DFT results

P–P pair (neutral atoms, isolated), lowest-energy electronic solution found, classical scattering integral over the repulsive part of the pair potential, energy as ECM
functional: scalar-relativistic r2SCAN
remark: not checked against measurements
momentum transfer cross-section σmt at a collision energy of 100 eV: 3.02 Å²
momentum transfer cross-section σmt at a collision energy of 300 eV: 1.60 Å²
momentum transfer cross-section σmt at a collision energy of 1000 eV: 0.727 Å²
momentum transfer cross-section σmt at a collision energy of 3000 eV: 0.298 Å²

amorphous InGaZnO4 (cooled at 3 K/ps), Ga atom (bonded to 4 O; 3.46 Å from the defect) at interstitial H (charge +1; as a hydroxyl; nearest metals In at 2.5 Å, In at 2.7 Å, In at 2.7 Å, Zn at 2.7 Å and Ga at 2.7 Å)
functional: r²SCAN
remark: not checked against measurements; a learned potential made the glass; without the cell's charged background, about 0.2 eV higher per unit of positive charge; with the core hole its sign may differ
Ga 1s binding energy shift in the initial-state approximation, relative to the Ga mean in the pristine film: 0.45 eV
initial-state chemical shift of the Ga 1s XPS binding energy from the same atom's defect-free value: 0.05 eV

single Cl-for-O substitution in an amorphous oxide with cation composition In:Ga:Zn = 1:3:2, on the oxygen site formerly bound to gallium at 1.79 Å, zinc at 1.94 and 2.10 Å and indium at 2.41 Å, Fermi energy at the conduction band edge, with respect to ½Cl2 and ½O2
functional: HISS
remark: a learned potential made the glass; not checked against measurements; one site in one model
E_form, charge state +1: 2.95 eV

single F-for-O substitution in an amorphous oxide with cation composition In:Ga:Zn = 2:1:3, site average
functional: HISS
remark: a learned potential made the glass; not checked against measurements
O-vacancy filling reaction energy vs. ½F2 (q_empty = 0, q_filled = +1, EF at CBM, favorable below zero): -4.57 eV

amorphous Al2O3 (7.2 F nm⁻²), reaction Al(Me2amd)2* + F* + H(Me2amd)(g) → Al(Me2amd)3* + HF(g) (Me2amd = N,N'-dimethylacetamidinate) at a top Al atom (originally bonded to 2 O and 2 F), 1.11 nm² surface cell
functional: ωB97M-V//r2SCAN+rVV10
remark: not checked against measurements; crowded by its periodic images; one patch of a glass that a learned potential made; the surface is metastable, as it has a lower form
ΔE_uptake of the ligand: 0.74 eV

fcc Rh(111) / 1 atomic plane of bcc W(110) / fcc Rh(111) junction, layers given from bottom to top, coincidence supercell of 6:5:6 surface cells, strain ≤ 2.6%, close-packed directions rotated by 19° then 19° from one crystal to the next, leads in twin orientation
functional: GGA-PBEsol
remark: the same calculation in r2SCAN missed its lab check; an idealized interface; a layer is distorted or partly rebuilt
Dupré work of adhesion of the W/upper Rh interface: 6.31 J/m²

monoclinic Hf0.5Zr0.5O2, space group P21/c, with Si substituted on 6.25% of the cation sublattice, coherent with the (111) plane of the polar phase at -1% biaxial strain, in its own most stable orientation, one SQS supercell (Hf15Zr15Si2O64)
functional: r2SCAN+rVV10
remark: not checked against measurements; the monoclinic phase is strongly distorted
computed bandgap energy (counting any defect levels): 4.61 eV

w-CoO(0001) with a bridging OH density of 5.7 × 10¹⁴ cm⁻² (Co native oxide model), tricarbonyl(trimethylenemethane)ruthenium adsorbed on a full inhibitor layer of acetylacetone (enol) (bound by Hacac + OH* → C5H7O2* + H2O; 2.8 per nm²), surface cell area 1.40 nm², p = 10 Pa
functional: transition-state theory on r2SCAN+rVV10
remark: not checked against measurements; with estimated vibrations
log10 of the equilibrium fractional coverage by the intact molecule at 250 °C, ignoring reactions: -8.7

α-cristobalite SiO2(101) with 4.9 single silanols per nm², reaction O-AlMe2* + H2O → O-AlMe(OH)* + CH4 (co-reactant's ligand exchange; following O-H* + AlMe3 → O-AlMe2* + CH4; the grafted Al is bonded to one O and one OH of the surface), 1.63 nm² cell
functional: transition-state theory on ωB97M-V//r2SCAN+rVV10
remark: r2SCAN+rVV10 missed its lab check on barriers
log10 r (r in s⁻¹ per free site), from the gas phase at 1 Torr and 200 °C: 1.5
log10 r (r in s⁻¹ per free site), from the gas phase at 1 Torr and 300 °C: 1.6
log10 r (r in s⁻¹ per free site), from the gas phase at 1 Torr and 400 °C: 1.7
log k (base 10, s⁻¹) referenced to the adsorbed state, T = 100 °C: 0.1
log k (base 10, s⁻¹) referenced to the adsorbed state, T = 200 °C: 2.5
log k (base 10, s⁻¹) referenced to the adsorbed state, T = 300 °C: 4.1

a-InGaZnO (In:Ga:Zn = 1:3:6), metal with a share of the trapped electrons at an O vacancy holding one H (charge -1; with two electrons trapped on metals)
functional: HSE06 ΔSCF on r2SCAN geometries
remark: not checked against measurements; a learned potential made the glass; most sites may ionize in a larger cell; some sites include a lasting rearrangement of the glass; most sites are probably less stable than at charge +1
intersite spread in the chemical shift of the Zn 2p photoelectron binding energy (1σ, restricted to the 9 sites where that atom is Zn): 0.35 eV

otherwise hydrogen-terminated Si(001) 2x1 surface with rebonded SB-type steps, reaction GeH3SiH3(g) → GeH3* + SiH3* (dissociative adsorption) at two neighbouring rebonded atoms at a step's foot (bare Si and bare Si), 4.73 nm² surface cell
functional: r2SCAN+rVV10
remark: other bonds change too; the product isn't quite the equation's
difference in zero-point energy between the product and the separated reactants (product minus reactants): -0.01 eV

4H-SiC, N diffusing interstitially, path: the lowest for long-range travel within one plane, charge 0
functional: GGA-PBEsol
remark: a rival form or path lies close; the supercell may bias an open shell's anisotropy; not checked against measurements
rate of change of the diffusion barrier with equibiaxial tensile strain in the (001) plane: -33 meV/%
lowest (signed) strain coefficient of the migration energy among orientations, under uniaxial tension along [100]: -72 meV/%
largest (most positive) strain coefficient of the migration energy among orientations, under uniaxial tension along [100]: 99 meV/%